Formula; Symmetry; System; Method; Alloy mixing energy E_mix [meV/atom]; Regular solution parameter Ω [eV per shared site]; Crystallographic density Dx [g/cm^3]; Deviation from Vegard's law, (V − V_Vegard)/V_Vegard [%]
CuxAg1−xAlTe2 (x = 0.375); I-42d; random substitutional alloy; r2SCAN+rVV10; 5.5; 0.095; 5.35; -0.1